Calculated properties

At the r2SCAN meta-GGA level, Al1 Cd1 O4 Sc1 in #160 (in the ScZnAlO₄ lattice) shows a calculated band gap of 3.09 eV.

At the HSE06 hybrid DFT level, arsenopyrite-type IrN₂ ((010) in-plane biaxial strain of -1.2%) shows a lowest optical phonon at the zone centre (negative if imaginary) of 187.4 cm⁻¹.

According to HSE06 hybrid DFT, Ca4 O10 Zr3 in #139 has a density of 4.146 g/cm³, a mean distance to the nearest neighbour of 2.156 Å, a lattice constant a of 4.102 Å, a lattice constant c of 28.29 Å and a mean distance from the Ca site to its first shell of neighbours of 2.825 Å.

According to HSE06 hybrid DFT, Ag2 P4 Sr1 in #139 has a density of states within about 0.2 eV of the Fermi level of 0.258 states/eV per atom.

At the TASK level, half-Heusler HfPdSn ((111) in-plane biaxial strain of -1.2%) shows a calculated band gap of 0.50 eV.

According to HSE06 hybrid DFT, Sc5SbP4 in Immm (on the lattice of Y5SbP4) has a density of states within about 0.2 eV of the Fermi level of 0.075 states/eV per atom.

At the HISS level, Ir1 Ta1 in #141 shows an elastic constant C13 of 224.2 GPa, an elastic constant C33 of 449.6 GPa, an elastic constant C44 of 130.3 GPa, a Poisson's ratio (Hill average) of 0.344, a longitudinal speed of sound in a polycrystal of 4.860 km/s and a transverse speed of sound in a polycrystal of 2.368 km/s.

According to DFT-LDA, S1 Te1 in #186 has a calculated band gap of 0.00 eV.

According to MACE-MPA-0 (machine-learned potential), Ca2 Ga1 Pd3 in #166 has a formation energy of -0.80 eV/atom.

At the DFT (PBEsol) level, Br1 Cl4 Fr2 Na3 in #8 shows a volume of 31.2 Å³/atom.

According to HSE06+D3(BJ), TiSnPt3Se10 in P3m1 (at 1.5 GPa) has a density of states within about 0.4 eV of the Fermi level of 0.124 states/eV per atom.

According to DFT (PBEsol), Cl5 K1 Na4 in #166 (remark: without LO-TO splitting) has a highest zone-center phonon frequency of 238 cm-1.